Computed values

[r2SCAN meta-GGA] ZrNb2C3 (#71): mass per unit volume = 7.35 g/cm3, energy relative to competing phases = 17 meV atom⁻¹, cohesion energy = 7.65 eV/atom, N(EF) = 0.30 per eV per atom
[HSEsol] Y7MoNi8Bi8 (#216): cell volume per atom = 21 A^3/atom